DFT results

With r2SCAN with HSE06 band edges, we obtain for N incorporated on the O sublattice in InNbO₄ (indium niobate) in No. 12 (4i site at (0.25, 0, 0.65), under the growth conditions most favorable for the defect) a formation energy with the Fermi level at midgap of 2.31 eV.

With r2SCAN+rVV10 with HSE06 band edges, we obtain for In on Cd's site in Ag2CdGeTe2Se2 in C2 (in the growth that favours it most) a formation energy with the Fermi level at midgap of 0.30 eV.

Calculations on a Ge vacancy defect in Be₂GeSiP₄ in No. 82 (in the growth regime where the defect forms most readily) with r2SCAN with HSE06 band edges (remark: further charges may be stable) yield a formation energy with the Fermi level at midgap of 2.79 eV.

Calculations on O vacancy in TaON in C2/m (site 4i at 0.14 0 0.51, in the growth that favours it most) with r2SCAN with HSE06 band edges yield a formation energy with the Fermi level at midgap of -0.01 eV.

With r2SCAN with HSE06 band edges, we obtain for Li incorporated on the Sr sublattice in Sr₂ZrO₄ in No. 55 (in the growth regime where the defect forms most readily) a formation energy with the Fermi level at midgap of 0.33 eV.

With r2SCAN with HSE06 band edges, we obtain for interstitial O in AgAuO2 in P21/c (in equilibrium with the phases into which the crystal would decompose) (remark: further charges may be stable) a formation energy with the Fermi level at midgap of 1.79 eV.

Calculations on F vacancy in Cd(HF)(AsF6)2 in P21/c (site 4e at 0.35 0.72 0.16, in the growth that favours it most) with r2SCAN with HSE06 band edges (remark: From another starting structure this defect rearranged the whole cell, so a lower form exists, its energies are upper limits, and its levels may be wrong) yield a formation energy with the Fermi level at midgap of 0.56 eV.

Calculations on Mg vacancy in Mg2Ga2SeS4 in P-3m1 (in the growth that favours it most) with r2SCAN+rVV10 with HSE06 band edges yield a formation energy with the Fermi level at midgap of 1.46 eV.

Calculations on a H vacancy defect in C₁₅H₁₂Br₂N₂O₃ in No. 9 (4a site at x = 0.25, y = 0.03, z = 0.76, in equilibrium with the competing phases the host would decompose into) with r2SCAN+rVV10 with HSE06 band edges (remark: further charges may be stable) yield a formation energy with the Fermi level at midgap of 1.43 eV.

With r2SCAN with HSE06 band edges, we obtain for F incorporated on the O sublattice in Y₆SeO₁₂ in No. 148 (Wyckoff site 18f, x = 0.03, y = 0.23, z = 0.4, chemical potentials fixed by the decomposition phases) (remark: further charges may be stable) a formation energy with the Fermi level at midgap of 0.53 eV.

With r2SCAN+rVV10 with HSE06 band edges, we obtain for F incorporated on the Se sublattice in As₂Se₂S in No. 12 (4i site at (0.48, 0, 0.72), under the growth conditions most favorable for the defect) a formation energy with the Fermi level at midgap of 0.77 eV.

Calculations on Cd on S's site in MgCd4S5 in I-4 (site 2c at 0 0.5 0.25, in the growth that favours it most) with r2SCAN+rVV10 with HSE06 band edges yield a formation energy with the Fermi level at midgap of 1.59 eV.

With r2SCAN with HSE06 band edges, we obtain for a La self-interstitial in La₂GaN₃ in No. 15 (assuming phase equilibrium with the bulk decomposition products) (remark: further charges may be stable) a formation energy with the Fermi level at midgap of 4.81 eV.

Calculations on Cl incorporated on the O sublattice in P₄ON₆ in No. 58 (assuming phase equilibrium with the bulk decomposition products) with r2SCAN with HSE06 band edges yield a formation energy with the Fermi level at midgap of 2.94 eV.

With r2SCAN+rVV10 with HSE06 band edges, we obtain for a Cd-on-Zn antisite in ordered Cd₀.₇₅Zn₀.₂₅Te in No. 121 (in the growth regime where the defect forms most readily) a formation energy with the Fermi level at midgap of 0.03 eV.

Calculations on interstitial O in La2Si2O7 in C2/m (in the growth that favours it most) with r2SCAN with HSE06 band edges yield a formation energy with the Fermi level at midgap of 1.67 eV.